Simulation summary

crystal & symmetry & system & experiment & method & remark & work function [eV] \\
\hline
NbWO4 & - & (010) film, about 11 Å thick ({110} on the underlying tetragonal axes), with S for the outermost O & - & GGA-PBE & - & 4.41 \\
Fe2CoNi & P4/mmm & (110) surface, 5.1 Å film & - & DFT-LDA & - & 5.16 \\
Pb$_3$Sn(0001) & P6$_3$/mmc, hexagonal & 5.6 Å film & - & r²SCAN & - & 4.03 \\
2H-Ag(11$\bar{2}$0) & - & 7.3 Å film & Ag (phase not stated): work function = 4.64 eV (one particular crystal face) & rev-vdW-DF2 & - & 4.57 \\
HfSi(11$\bar{2}$0) & P6$_3$/mmc, hexagonal & 13.1 Å film & - & GGA-PBE & - & 4.34 \\
WMo & - & film with its surfaces parallel to the (001) planes, about 13 Å thick ({110} on the underlying cubic axes), with Ta for the outermost Mo & - & PBEsol+SOC & - & 4.87 \\
PtNiGeSi & P21/m & (010) surface, 3.5 Å film & - & GGA-PBEsol & - & 4.52 \\
TiVO4 & P-421m & (100) surface, 9.1 Å film & - & PW91 & doubtful & 5.50 \\